{"compound": "SrC2-II", "space_group": "C2/c", "method": "r2SCAN", "electron effective mass [m_e]": 0.51}
{"compound": "VSe2F5", "space_group": "P-1", "method": "r²SCAN+U+rVV10", "electron effective mass [m_e]": 0.65}
{"compound": "Cr2P4O13", "space_group": "P21/c", "method": "r²SCAN+U", "electron effective mass [m_e]": 4.70}
{"compound": "Mg(ClO2)2·6H2O", "space_group": "P42/nmc", "method": "r²SCAN+rVV10", "electron effective mass [m_e]": 2.40}
{"compound": "Na2TiSnCl8", "space_group": "P2/m", "method": "r²SCAN+rVV10", "electron effective mass [m_e]": 0.88}
{"compound": "CsKTeF6", "space_group": "P3", "method": "r2SCAN", "electron effective mass [m_e]": 1.50}
{"compound": "Na2CuV2O4F6·2H2O", "space_group": "P21/c", "method": "r2SCAN", "electron effective mass [m_e]": 47.00}
{"compound": "MoF5", "space_group": "C2/c", "method": "r²SCAN+U+rVV10", "electron effective mass [m_e]": 6.40}
{"compound": "cubic KAlO2", "method": "r2SCAN", "electron effective mass [m_e]": 0.46}
{"compound": "Rb2AsH", "space_group": "Cmcm", "method": "r²SCAN+rVV10", "electron effective mass [m_e]": 0.30}
{"compound": "Fe(NH3)2C2O4", "space_group": "C2/c", "method": "r²SCAN+U+rVV10", "electron effective mass [m_e]": 5.20}
{"compound": "NaLa2CuS4", "space_group": "Cmcm", "method": "r²SCAN+rVV10", "electron effective mass [m_e]": 0.83}
{"compound": "Ba3In2Te6", "space_group": "C2/c", "method": "r²SCAN+rVV10", "electron effective mass [m_e]": 0.75}
{"compound": "K3CePu2S6", "space_group": "C2/m", "method": "r²SCAN+rVV10", "electron effective mass [m_e]": 14.00}
{"compound": "ordered CsBr0.75Cl0.25", "space_group": "Cmmm", "method": "r²SCAN+rVV10", "electron effective mass [m_e]": 0.39}
{"compound": "Na3AlCr2Se6", "space_group": "C2/m", "method": "r2SCAN", "electron effective mass [m_e]": 1.20}
{"compound": "Na8OBr3Cl3", "space_group": "R-3m", "method": "r²SCAN+rVV10", "electron effective mass [m_e]": 0.48}
{"compound": "RbNbCl6", "space_group": "R-3", "method": "r²SCAN+rVV10", "electron effective mass [m_e]": 3.80}
{"compound": "CsBe2PH2", "space_group": "Cmcm", "method": "r2SCAN", "electron effective mass [m_e]": 0.53}
{"compound": "Rb2PbCeS4", "space_group": "P2/m", "method": "r²SCAN+rVV10", "electron effective mass [m_e]": 19.00}
{"compound": "NaGaGeO4", "space_group": "I-4", "method": "r2SCAN", "electron effective mass [m_e]": 0.42}
{"compound": "LiLa2MoO6", "space_group": "P21/c", "method": "r²SCAN+U", "electron effective mass [m_e]": 2.90}
{"compound": "AgCuTiSe3", "space_group": "P21/m", "method": "r2SCAN", "electron effective mass [m_e]": 1.70}
{"compound": "CsKAuF6", "space_group": "Cm", "method": "r2SCAN", "electron effective mass [m_e]": 12.00}
{"compound": "Sn3VBr8", "space_group": "R-3m", "method": "r²SCAN+U+rVV10", "electron effective mass [m_e]": 0.67}
{"compound": "C11H14AuCl4NOS", "space_group": "P-1", "method": "r²SCAN+rVV10", "electron effective mass [m_e]": 29.00}
{"compound": "La2HfO5", "space_group": "Pnma", "method": "r2SCAN", "electron effective mass [m_e]": 2.10}
{"compound": "Cs3Y2Br9", "space_group": "R-3c", "method": "r²SCAN+rVV10", "electron effective mass [m_e]": 4.40}
{"compound": "C10H16BrN3", "space_group": "Cc", "method": "r²SCAN+rVV10", "electron effective mass [m_e]": 6.30}
{"compound": "K2Tm(CO3)(PO4)", "space_group": "P21/m", "method": "r2SCAN", "electron effective mass [m_e]": 0.60}
{"compound": "Tl3MnBr6", "space_group": "P-1", "method": "r²SCAN+U+rVV10", "electron effective mass [m_e]": 1.30}
{"compound": "VOF3", "space_group": "Pm", "method": "r²SCAN+rVV10", "electron effective mass [m_e]": 10.00}